carbon on the oxygen site with added hydrogen near the interface of a-Al2O3 on a-InGa3Zn2O8 (distance from interface 1 into the amorphous InGa3Zn2O8: 1.0 Å) was studied in HISS (remark: one site in one model; includes a wider rearrangement of the stack; the passivant doesn't stay bonded at the defect; not checked against measurements), where its binding energy with respect to atomic H (positive = exothermic binding), q = +1 → +1 equals 2.78 eV.
An O atom (bonded to 2 In and 2 Zn; 3.68 Å from the defect) at interstitial H (charge -1; as a hydroxyl; nearest metals Zn at 2.5 Å, Zn at 2.6 Å, Zn at 2.6 Å, In at 2.7 Å and In at 2.7 Å) in a-InZnO (In:Zn = 1:2) was studied in DFT-r2SCAN (remark: such values missed their lab check; a learned potential made the glass; it may ionize in a larger cell; metals trap two of the electrons, and in HSE06 such forms are almost never as stable as charge +1; includes a lasting rearrangement of the glass), where its nuclear quadrupole coupling constant C_Q of ¹⁷O equals -1.92 MHz and its quadrupole asymmetry parameter η equals 0.81.
Within spin-polarized r2SCAN+rVV10 on geometries relaxed without spin, FE PbZr0.5Ti0.5O3 (tetragonal, P4mm, (001) orientation) contacted on both sides by TiN(001) electrodes shorted together (16 cation planes thick, ending in (Zr,Ti)O2 below and PbO above, ordered alloy, rock-salt TiN strained to fit the film, abrupt single-domain model) (remark: not checked against measurements; the electrode is strained by up to 5.5%) is found to have an energy asymmetry between the polar states, E(Pup) − E(P_down) of 0.62 J m-2.
Within DD-r2SCAN, O_i in Hf1 O2 in Pca21, #29 (total magnetization (μB): 1 for q = -1, 0 for q = -2) (remark: one charge is never the lowest (negative U); such barriers missed their lab check, and real ones can be far lower) is found to have a classical thermal barrier for electron capture from the 1D configuration-coordinate model, starting charge state -1 of 0.91 eV, a Marcus activation energy for electron capture by the defect in charge state -1 of 1.23 eV and a hole capture barrier from Marcus theory (initial charge state -2) of 0.04 eV.
Within r2SCAN molecular dynamics, one impact of a neutral 4 eV Xe atom on clean Pt(111) (angle to normal: 45°, impact parameters: 1.61 Å and 0.84 Å (two top-layer Pt atoms), slab temperature: 0 K, depth origin: topmost host atom, positive downward) (remark: one trajectory, not a mean) is found to have a rise in potential energy 436.4 fs into the simulation of 0.55 eV and a rise in potential energy 478.4 fs into the simulation of 0.60 eV.
the aqueous cleavage of the Si-O bond of Si(OH)3-OPO(OH)2 (a cluster model of phosphosilicate glass) by two HF (3 further explicit waters, etchant at 1 mol/L, its parts already together, associative path) was studied in B3LYP-D4/C-PCM (remark: this method missed its lab check), where its free-energy increase ΔG at 25 °C between the two states identified by ωB97M-V as setting the barrier equals 39.6 kJ mol⁻¹.
Within rev-vdW-DF2//r2SCAN+rVV10, the etch step (*Ge)SiBr3 + Br(g) → *Ge• + SiBr4(g) (Br• breaking the last Si-Ge back bond, from the Si side) on Ge(111):H with one H per top Ge (1.25 nm² slab cell) (remark: r2SCAN+rVV10 missed its lab check on barriers; a barrierless path may exist; its electronic state is in doubt; semilocal DFT tends to lower or remove radicals' barriers) is found to have an ETS − E_products(ads) of 1.27 eV and an overall activation barrier including product desorption (maximum energy increase from any state to a subsequent one) of 0.31 eV.
Within DFT-PBEsol, Se1 Zn1 in F-43m, #216 (under (111)[1-10] shear, all other stress components relaxed) (remark: not checked against measurements) is found to have an engineering shear strain at peak shear stress of 38.5 %.
An I atom (bonded to 3 Co of the surface) of reacted HI (split into I (on Co) and H (on Co)) on bare Co(0001) (coverage 1.19 per nm²) was studied in PBEsol ΔSCF on r2SCAN+rVV10 geometries (remark: its lab check passed, but had no case like this; other products may be lower), where its binding energy of the I 3d5/2 photoemission line (zero at the Fermi level, calibrated using one measured line) equals 619.63 eV.
The reaction O-GeMe3* + O3 → O-GeMe2(OOOMe)* (oxidant's insertion; following O-H* + GeMe4 → O-GeMe3* + CH4; the grafted Ge is bonded to one O of the surface) on silanol-terminated SiO2(101) in the α-cristobalite structure, αOH = 4.9 OH/nm² (single silanols only) (in-plane supercell area 1.63 nm²) was studied in RPBE//r2SCAN+rVV10 (remark: not checked against measurements; its electronic state is in doubt; one determinant describes ozone poorly), where its transition-state energy relative to the adsorbed state equals 1.18 eV, its ETS relative to separated reactants equals 1.30 eV, its reverse barrier height Eb,rev equals 2.82 eV and its energetic span δE, max(Ej − Ei) with state j after state i equals 1.30 eV.
the SiH4* → SiH3* + H* step on Si-terminated CoSi2(111) at a CH2CHCH2 precoverage of 6.3 nm⁻² (slab cell with a surface area of 1.12 nm²) was studied in r2SCAN+rVV10//rev-vdW-DF2 (remark: the same calculation in rev-vdW-DF2 missed its lab check on clean surfaces' barriers; the surface itself rearranges; the barrier may be too high, as the path starts above the reactants' lowest state; the layer rearranges into a higher form than its reference, and a lower one may exist; the search may have missed a lower arrangement of the layer; the barrier may be too low, as DFT didn't follow the whole path), where its energy barrier for the surface reaction from the adsorbed initial state equals 2.46 eV.
Vacancy-assisted Cd migration in C1 Ti1 in Fm-3m, #225 (substitutional on the Ti site, paired with V_Ti) was studied in PBEsol on r2SCAN geometries (remark: not checked against measurements; a lower path may be missing; activation energies built on it missed their lab check), where its activation energy for migration in three dimensions equals 4.96 eV and its E_saddle,max (solute hops) − E_min (solute–vacancy pair) equals 4.96 eV.
The Fe_Ga–Zr_Ga center in monoclinic Ga2O3 (charge +1, spin 5/2, on the Ga site with 6 O at a mean 2.00 Å and the Ga site with 6 O at a mean 2.00 Å, about C1 symmetry, nucleus: O with 1 Ga at 1.85 Å, 1 Fe at 2.01 Å and 1 Zr at 2.01 Å, 2.01 Å from the atom with the most spin) was studied in DFT-HSE06, where its l = 1 component of the spin population in the atom's PAW sphere equals 0.078 electrons.
Within r2SCAN+rVV10//rev-vdW-DF2, the surface reaction RhH(PF3)4(ads) → RhH(PF3)3(ads) + PF3(ads) on NH-covered Rh(111) (5.7 NH per nm²) (slab cell with a surface area of 1.57 nm²) (remark: the same calculation in rev-vdW-DF2 missed its lab check on clean surfaces' barriers; an adsorbed state may be short-lived; the slab's lower magnetic state isn't used) is found to have an energy barrier for the surface reaction from the adsorbed initial state of 0.16 eV.
Within r2SCAN+rVV10, one H2O molecule in SiOₓ glass (x = 1.75, simulated as Si40O70) (at one cell's bottleneck, in a ring of 10 Si and 9 O atoms, centred 2.03 Å from the nearest atom of the undisturbed glass, closest contact H to O 1.68 Å) (remark: not checked against measurements; the glass is a bond-switching model) is found to have a percolation barrier for permeation through the glass, measured from the free gas of 0.27 eV, an overall diffusion barrier along the optimal minimum-energy path (MEP) through the glass, referenced to the lowest-energy site of 0.79 eV and a permeation-barrier zero-point correction ΔE_ZPE of 0.10 eV.
gaseous La(NMe2)2(OH)⁺ (doublet, cation of: bis(dimethylamido)(hydroxo)lanthanum) was studied in ωB97X-D3(BJ), where its zero-point energy EZP equals 4.729 eV.
Mg on Zr's site next to a vacancy of O in monoclinic ZrO2 in P21/c (charge -1, spin 1/2, on the O site with 3 Zr at a mean 2.09 Å, about C1 symmetry) was studied in r2SCAN on HSE06 geometries, where its sum of Mg atomic spin populations equals 0.05 electrons, its sum of O atomic spin populations equals 0.29 electrons and its sum of Zr atomic spin populations equals 0.66 electrons.
Within r2SCAN+rVV10, a Cl atom (bonded to 2 Zn of the surface) of reacted BCl3 (split into BCl2 (on O and Zn) and Cl (on Zn)) on bare wurtzite ZnO(10-10) (coverage 0.75 per nm²) (remark: other products may be lower) is found to have a distance from Cl to the nearest surface Zn atom of 2.30 Å, a distance from Cl to the farthest surface Zn atom bonded to it of 2.40 Å and a perpendicular height above the outermost heavy atom of the adsorbate-free substrate of 1.8 Å.
gaseous TeMe(OtBu) (name: (tert-butoxo)(methyl)tellurium) was studied in ωB97X-D3(BJ), where its zero-point energy EZP equals 4.443 eV.
The reaction Al-O + H2 → Al-H + H-O of one molecule with one Al-O bond in amorphous-phase Al3O3N (single site selected for low ETS, d(Al–O) = 1.74 Å, attacked Al bonded to 3 O + 1 N, leaving O to 3 Al, ∠Al–O–Al = 117° and 126° from this bond) was studied in transition-state theory on r2SCAN+rVV10 (remark: not checked against measurements; a learned potential made the glass; the attacked bond doesn't fully break; no tunnelling or back reaction), where its decadic logarithm of the kinetic prefactor in s⁻¹ with the zero-point vibrational term at 25 °C equals 13.3, its decadic logarithm of the kinetic prefactor in s⁻¹ with the zero-point vibrational term at 400 °C equals 12.8 and its decadic logarithm of the kinetic prefactor in s⁻¹ with the zero-point vibrational term at 900 °C equals 12.5.
An H atom (neighbours In at 1.84 Å (which has 4 O), Zn at 1.85 Å (4 O); nearest O at 2.60 and 2.61 Å) at an O vacancy holding one H (charge 0; as H on metal; the missing O was bonded to 2 In and 1 Zn; nearest metals In at 2.1 Å, Zn at 2.5 Å, In at 2.5 Å, Zn at 2.6 Å and Zn at 3.7 Å) in amorphous InGaZnO4 of low density (4.75 g/cm³) was studied in HSE06 on r2SCAN geometries (remark: not checked against measurements; a learned potential made the glass; this form is never the stable one in HSE06), where its isotropic hyperfine constant A_iso of ¹H equals 34.9 MHz, its ¹H hyperfine interaction along the principal axis of weakest coupling equals 30.5 MHz, its ¹H A-tensor principal value (middle by absolute value) equals 31.1 MHz and its ¹H HFCC (largest-magnitude principal component) equals 43.1 MHz.
Within ωB97M-V/C-PCM//B3LYP-D4, the wet-etch step in which HF in water breaks the Si-O bond of the SiO2 cluster model Si(OH)F2-OSiH3 (no explicit water beyond the model, etchant concentration 1 mol·L⁻¹, associative mechanism) (remark: this method missed its lab check) is found to have a Gibbs free energy of the reactant complex relative to the separated reactants at 25 °C of 9.9 kJ mol⁻¹, a Gibbs free energy of the first transition state (Si-F bond formation and H transfer) relative to the separated reactants at 25 °C of 101.0 kJ mol⁻¹, a Gibbs energy change from the separated reactants to the first intermediate (adduct) at 25 °C of 6.8 kJ mol⁻¹, a ΔG(separated reactants → TS2) at 25 °C (H transfer) of 96.1 kJ mol⁻¹, a relative Gibbs energy of the adduct INT2 (25 °C, separated reactants as zero) of 21.0 kJ mol⁻¹ and a Gibbs free energy change from the separated reactants to the product complex at 25 °C of 3.8 kJ mol⁻¹.
an isolated Co adatom on Al(111) with 25% Cu in the top layer was studied in r2SCAN+rVV10 (remark: a lower site may have been missed; functionals disagree on its spin; the added element's arrangement is assumed), where its d_min(adatom–Al) at the saddle point of the lowest-energy hopping path equals 2.30 Å, its saddle-point height over the outermost atom of the clean surface, lowest-energy hopping path equals 1.36 Å and its absolute Hirshfeld spin moment of the adatom at the saddle point of the easiest hop equals 1.77 Bohr magnetons.
Within DFT-PBEsol, germanium atoms randomly occupying copper lattice sites in Cu in Fm-3m, #225 (2.9 defects per 100 lattice sites) is found to have a typical Ge–Ge nearest-neighbor distance of 3.96 Å, a typical interatomic distance from germanium to the closest copper atom of 2.52 Å and a typical Cu–Cu nearest-neighbor distance of 2.51 Å.